First-principles data

Formula; Symmetry; Theory; Result
Ba4Ni4SiGe7; Cm; PET-OMat-S (machine-learned potential); "VRH shear modulus G 31.18 GPa; aggregate Young's modulus Y (VRH) 80.32 GPa; highest phonon frequency at q = 0 for the cell used in the calculation 266.9 cm^-1; ν (Hill average) 0.288; aggregate compressional wave velocity V_P 4.095 km s⁻¹; shear sound speed (polycrystalline) 2.235 km s⁻¹"
ordered Hf0.25Zr0.75Se2; R-3m; r2SCAN+D3(BJ); "VRH shear modulus G 17.45 GPa; aggregate Young's modulus Y (VRH) 44.60 GPa; elastic constant C11 117.8 GPa; elastic constant C12 24.48 GPa; elastic constant C13 9.24 GPa; elastic constant C33 34.79 GPa"